InGaZnO4 in P2/m, No. 10, selenium substitutional on oxygen (Se_O), with its cations ordered, on the O site with 2 Ga + 2 Zn neighbours at a mean 2.03 Å, net spin 0 μB at charge +2 and 1 μB at charge +1 by r2SCAN meta-GGA (remark: one charge is never the lowest (negative U)) → generalised configuration coordinate offset ΔQ between the +2 and +1 charge states 11.78 amu^½ Å, maximum ionic displacement between the +2 and +1 charge states 0.78 Å
clean monoclinic HfO2(001) slab, Al atom (in C2H6Al; bonded to 2 C, and to 2 O of the surface) of reacted AlMe3 (split into C2H6Al (on Hf and O) and CH3 (on Hf)), coverage 0.95 per nm² by HSE06 ΔSCF on r2SCAN+rVV10 geometries (remark: not checked against measurements; the surface is metastable, as it has a lower form; other products may be lower) → EB(Al 2p3/2) − EB(Al 2p3/2, Al bonded to 3 C in gaseous AlMe3) -0.52 eV